DFT results

Q: What does r2SCAN meta-GGA give for the nearest metal to an H on metal at interstitial H (charge -1) in InGaZnO$_{4}$ (amorphous, quench rate = 270 K/ps) (remark: such values missed their lab check; a learned potential made the glass; some sites aren't minima in HSE06; some sites include a lasting rearrangement of the glass; most sites probably have a lower form)?
A: The size of the quadrupole coupling C_Q of ⁶⁷Zn (mean over 14 sites where that is Zn) is 22.8 MHz, the size of the quadrupole coupling C_Q of ⁶⁷Zn (lowest of 14 sites where that is Zn) is 10.6 MHz, the size of the quadrupole coupling C_Q of ⁶⁷Zn (highest of 14 sites where that is Zn) is 48.6 MHz, the scatter (1σ) of the size of the quadrupole coupling C_Q of ⁶⁷Zn (over 14 sites where that is Zn) is 9.9 MHz, the size of the quadrupole coupling C_Q of ⁶⁷Zn (mean over the 9 sites where it's bonded to 3 O and 1 H) is 19.9 MHz and the size of the quadrupole coupling C_Q of ⁶⁷Zn (mean over the 4 sites where it's bonded to 4 O and 1 H) is 22.9 MHz.